- Al2PN [P-4m2]: r2SCAN meta-GGA (remark: doubtful) DOS near E_F (about ±0.2 eV) 0.044 states/eV per atom
- PbSrNb2O6 [P4/mmm], +2.4% biaxial strain in (001), no Poisson relaxation: r2SCAN meta-GGA DOS near E_F (about ±0.2 eV) 0.324 states/eV per atom, average of the two in-plane principal stresses (tension taken as positive) 9.531 GPa
- HfZrTi2Si4 [Pm], uniaxial strain ∥ [001]: +3%, transverse dimensions constant: DFT (PBE) DOS near E_F (about ±0.2 eV) 0.328 states/eV per atom, energy relative to the unstrained structure 9.392 meV atom⁻¹, uniaxial stress (tension positive) 6.113 GPa
- ScRuGe [P-62m], -3.6% biaxial strain in the (0001) plane, other dimensions held: r2SCAN meta-GGA DOS near E_F (about ±0.2 eV) 0.285 states/eV per atom, energy relative to the unstrained structure 58.44 meV atom⁻¹, average of the two in-plane principal stresses (tension taken as positive) -17.24 GPa